## PdY$_{2}$Ge in No. 38, (010)-oriented surface, thickness t = 7.7 Å
PBEsol results
surface energy: 1.44 J/m2

## V5WRu4 in P4/mmm, (110) surface, 4.2 Å film
r2SCAN+SOC results
remark: doubtful: it includes the strain energy of another functional's geometry
surface energy: 2.65 J/m2

## GaAgTe$_{2}$ in No. 14, (010)-oriented surface, thickness t = 8.2 Å
HSE06 results
surface energy: 0.19 J/m2

## ZrCa$_{2}$O$_{4}$ in No. 55, (100)-oriented surface, thickness t = 14.2 Å
rigid-ion Morse (force field) results
surface energy: 1.63 J/m2

## CuAgCo$_{2}$ in No. 166, (11$\bar{2}$0)-oriented surface, thickness t = 6.5 Å
PBEsol results
surface energy: 1.67 J/m2

## SrHfB2C2 in P-3m1, (11-20) surface, 8.9 Å film
r2SCAN results
surface energy: 0.94 J/m2

## IrCoCuAl in F-43m, (110) surface, 4.1 Å film
PBEsol results
surface energy: 2.16 J/m2

## In$_{3}$AuNi$_{2}$Y$_{3}$ in No. 189, (10$\bar{1}$0)-oriented surface, thickness t = 19.5 Å
PET-OMat-S (machine-learned potential) results
surface energy: 1.16 J/m2